Computed values

## propane adsorbed on α-cristobalite SiO2(101) with 4.9 single silanols per nm², coverage 0.61 per nm², intact
r2SCAN+rVV10 results
smallest interatomic distance between non-bonded adsorbate H and surface O atoms: 2.72 Å